NbHoB$_{4}$ in #55 by r²SCAN (remark: 4f moments left out) → net moment 0.0 μB per atom
PrCu4Al8 in I4/mmm by r²SCAN (remark: 4f moments left out) → net moment 0.0 μB per atom
Pd$_{13}$B$_{2}$(012) in #2 by r²SCAN → work function 4.9 eV
MgTlF$_{3}$ fluoroperovskite by r²SCAN → bulk modulus 80 GPa
Cu2GeTe2S in Cc by r2SCAN+rVV10 → bulk modulus 65 GPa
ScTlS$_{2}$ in #194, neutral vacancy on the S sublattice, S-rich conditions by r2SCANh → defect formation energy 3.9 eV
CaSbS$_{2}$Br(001) in #12 by r2SCAN+rVV10 → surface energy 0.3 J/m²
Zn$_{2}$AgTlS$_{4}$ in #121 by r²SCAN → volume 22 Å³ per atom
AgCuZnSiTe4 in I-4 by r2SCAN with spin-orbit coupling → split-off energy of the valence edge in r2SCAN 0.570 eV, spin splitting at the valence edge in r2SCAN 0.000 meV, linear coefficient of the valence edge's spin splitting in r2SCAN 0.24 eV Å, share of Rashba's pattern in the valence edge's spins in r2SCAN 0.00 %, spin splitting at the conduction edge in r2SCAN 0.000 meV
CuIn24As7Se48 in P1 by r2SCAN+rVV10 → density 5.45 g/cm³, energy above competing phases 50 meV/atom, cohesive energy 3.23 eV/atom, states at Fermi level 0.00 per eV per atom
TaTi$_{2}$O$_{6}$ in #12 by r2SCAN+U → bulk modulus 246 GPa
pyrochlore Sn$_{2}$Nd$_{2}$O$_{7}$, ion: H, by: interstitial, directions: 1 by a search for hops corrected in HSE06 (with a learned potential, which alone relaxed some or all structures) → migration barrier for interstitial H along the easiest path, by HSE06 0.663 eV